crystal	space group	system	theory	result	measured
C$_9$H$_7$NO$_4$Zn	C2/c, no. 15	point defect V$_\text{H}$, 8f site at (0.23, 0.17, 0.12)	HSE06	donor level (+/0) above E$_v$ 2.76 eV; donor level (+/0) below E$_c$ 1.94 eV; acceptor level (0/−) above E$_v$ 3.22 eV; acceptor level (0/−) below E$_c$ 1.47 eV	-
rutile GeO$_2$	P4$_2$/mnm, no. 136	N$_\text{O}$-N$_\text{O}$	HSE06	complex binding energy (isolated defects minus complex) for N$_\text{O}^{0}$ + N$_\text{O}^{3+}$ -> (N$_\text{O}$-N$_\text{O}$)$^{3+}$ 2.77 eV; complex binding energy (isolated defects minus complex) for N$_\text{O}^{0}$ + N$_\text{O}^{2+}$ -> (N$_\text{O}$-N$_\text{O}$)$^{2+}$ 2.33 eV; complex binding energy (isolated defects minus complex) for N$_\text{O}^{0}$ + N$_\text{O}^{0}$ -> (N$_\text{O}$-N$_\text{O}$)$^{0}$ -0.01 eV; complex binding energy (isolated defects minus complex) for N$_\text{O}^{-}$ + N$_\text{O}^{0}$ -> (N$_\text{O}$-N$_\text{O}$)$^{-}$ 0.07 eV; complex binding energy (isolated defects minus complex) for N$_\text{O}^{-}$ + N$_\text{O}^{-}$ -> (N$_\text{O}$-N$_\text{O}$)$^{2-}$ -0.22 eV	-
Mn$_2$SSe$_3$	Pm, no. 6	-	r2SCAN+rVV10	layer exfoliation energy 20.3 meV/Å^2; exfoliation energy per atom 72 meV per atom; ΔV$_{vac}$ across the monolayer 0.23 eV; net magnetisation M of the isolated layer 6 μB per formula unit	-
Ga$_2$O$_3$	Pbcn, no. 60	point defect Sn$_\text{Ga}$	HSE06	donor level (+/0) above E$_v$ 4.28 eV; donor level (+/0) below E$_c$ 0.01 eV	Ga2O3 (β, C2/m): defect level below the conduction band = 10 meV (for Sn, donor, activation energy)